Simulation summary

Within DFT (PBEsol), Ag1 Pd2 Rh1 Sc4 [R-3m] is found to have an elastic constant C33 of 182.5 GPa, an elastic constant C44 of 42.28 GPa, a Poisson's ratio (Hill average) of 0.340, a longitudinal speed of sound in a polycrystal of 4.986 km/s, a transverse speed of sound in a polycrystal of 2.456 km/s and an elastic Debye temperature of 315.7 K. Within r2SCAN+D3(BJ), I substituting for Se in stannite Cu2HgSnSe4 [I-42m] (1 in 16) is found to have a calculated gap between filled and empty levels of 0.000 eV. Within N12, a 2D form of Pt3 S2 Se8 Ta2 [C2/m] (number of layers: 1) is found to have a work function of 4.93 eV. A neutral V_{Se} center (site 3 of 3) in ordered PtS0.8Se1.2 [P-3m1] (calculated in a cell of 60 atoms) was studied in HSE06+D3(BJ), where its calculated gap between filled and empty levels equals 0.039 eV. The (100) surface of FePdNi3 [P-1] (8.2 Å film) was studied in DFT (PBEsol), where its magnetic moment equals 1.04 μB/atom. Within r2SCAN+rVV10+SOC, a neutral V_{Al} center (12-fold site) in Al5 Rh1 Y1 [P4/mmm] (56-atom supercell, referenced to the pure elements) (remark: doubtful) is found to have a formation energy of 2.27 eV. the Co1 Pd1 Pt2 (11-20) surface [R-3m] (5.4-Å-thick slab) was studied in DFT (r2SCAN), where its density of states within about 0.2 eV of the Fermi level equals 0.984 states/eV per atom, its spin polarisation near the Fermi level equals -50.33 % and its largest spin moment on one atom equals 2.284 μB. Br3 Nd1 [Cmcm] was studied in r2SCAN+D3(BJ) (remark: doubtful: differences from other cells or methods may come from unequal k-meshes, smearings or other settings), where its hole mass (harmonic mean over directions) equals 0.727 m_e. A neutral Co_{Sc} center in Co1 Cu1 In1 Sc1 [F-43m] (calculated in a cell of 32 atoms) was studied in DFT (PBEsol) (remark: doubtful), where its density of states within about 0.4 eV of the Fermi level equals 0.725 states/eV per atom. Within DFT (PBEsol), Ag substituting for Rh in BaRh2Zn [R-3m] (25% Ag) is found to have a density of states within about 0.4 eV of the Fermi level of 0.599 states/eV per atom. the C3 Nb2 Zr1 (010) surface [Immm] (9.0-Å-thick slab) was studied in DFT (r2SCAN), where its surface energy equals 1.49 J/m2. Within DFT-LDA, Sb1 Si1 Te2 Y4 [P2/m] (remark: doubtful: it includes the strain energy of another functional's geometry) is found to have a formation energy of -1.27 eV/atom. Within HSEsol, the In1 Rh1 Sr1 Zn1 (11-20) surface [R3m] (6.6-Å-thick slab) is found to have a density of states within about 0.2 eV of the Fermi level of 0.517 states/eV per atom. Nb4InC2Se [P-6m2] was studied in hybrid DFT (HSE06), where its density of states within about 0.2 eV of the Fermi level equals 0.322 states/eV per atom. A Zn_{Mg} center (next to 2 Au, 8 Mg and 2 Pd) in Au2 Mg8 Pd1 [Immm] (1-in-32 replacement) was studied in DFT (PBEsol), where its substitution energy equals 0.12 eV. Cu1 Ir1 S2 [P2/m] was studied in hybrid DFT (HSE06), where its calculated smallest direct gap equals 1.340 eV.